Calculated properties

Q: What does DD-RSH-CAM give for Ce_Zr in ordered Hf0.5Zr0.5O2 (No. 2) (ordered phase of the alloy) (remark: a further charge may be stable; not checked against measurements)?
A: The highest stable charge is 0.00 e and the lowest stable charge is -1 e.

Q: What does r²SCAN with HSE06 band edges give for interstitial Au in cubic BAs (F-43m) (remark: a lower state may be missing)?
A: The highest stable charge is 1 e and the lowest stable charge is -1 e.

Task: estimate the DD-RSH-CAM result for B_i in luzonite-type Ga0.75Al0.25As (ordered phase of the alloy) (remark: a lower state may be missing; a charge may not be stable; the guest may have taken a host atom's site; a further charge may be stable; this method missed its lab check).
Answer: highest stable charge 3 e

Q: What does r²SCAN with HSE06 band edges give for Ce_Y in yttrium aluminum nitride YAl3N4 (No. 8) (ordered phase of the alloy) (remark: not checked against measurements)?
A: The highest stable charge is 1 e and the lowest stable charge is 0.00 e.

Task: estimate the r²SCAN with HSE06 band edges result for Ar_i in cubic Sc2O3 (No. 206) (remark: the carriers may be the host's own; a lower state may be missing; the guest may have taken a host atom's site; a further charge may be stable).
Answer: highest stable charge 2 e

Q: What does r²SCAN with HSE06 band edges give for Pd_Ge in alpha-quartz GeO2 (remark: a charge may not be stable; a further charge may be stable; the carriers may be the host's own)?
A: The highest stable charge is 4 e.

Q: What does DD-RSH-CAM give for Ce_Al in rhombohedral LaAlO3 (No. 167) (remark: a further charge may be stable; not checked against measurements)?
A: The highest stable charge is 1 e and the lowest stable charge is 0.00 e.

Task: estimate the r²SCAN+rVV10 with HSE06 band edges result for As_i in tellurantimony (Sb2Te3) (remark: a lower state may be missing; a charge may not be stable; a further charge may be stable; this method missed its lab check).
Answer: highest stable charge 3 e

Q: What does HSE give for Rh_Zn in ordered Mg0.125Zn0.875Se (No. 216) (ordered-alloy cell, site 4b, Se coordination number 4, mean interatomic distance to these Se atoms 2.47 Å)?
A: The highest stable charge is 1 e and the lowest stable charge is -1 e.

Task: estimate the HSE result for Bi_P in ordered In0.5Al0.5P (No. 115).
Answer: highest stable charge 1 e and lowest stable charge 0.00 e

Q: What does HSE give for Ba_Y in YAG (Y3Al5O12) (No. 230) (remark: a lower state may be missing; a further charge may be stable; not checked against measurements)?
A: The highest stable charge is 1 e and the lowest stable charge is -1 e.

Q: What does HSE give for Ir_Ta in orthorhombic Ta3N5 (8f Wyckoff site, 6 N neighbours, mean distance 2.09 Å) (remark: a charge may not be stable)?
A: The highest stable charge is 6 e.

Task: estimate the HSE result for Li_i in Al7BN8 (No. 8) (ordered phase of the alloy) (remark: a lower state may be missing; the carriers may be the host's own; a further charge may be stable; this method missed its lab check).
Answer: highest stable charge 1 e and lowest stable charge 0.00 e

Q: What does r²SCAN with HSE06 band edges give for interstitial B in MgZnO2 (Pmc21) (an ordered alloy) (remark: a lower state may be missing)?
A: The highest stable charge is 3 e and the lowest stable charge is 0.00 e.

Task: estimate the HSE result for I on As's site in Ga7AlAs8 (F-43m) (an ordered alloy, on the 16e site with 1 Al + 3 Ga neighbours at a mean 2.45 Å) (remark: a further charge may be stable).
Answer: highest stable charge 2 e and lowest stable charge 0.00 e

Task: estimate the DD-RSH-CAM result for Pt_Al in ordered Ga0.5Al0.5Sb (No. 115) (ordered phase of the alloy) (remark: a further charge may be stable).
Answer: highest stable charge 0.00 e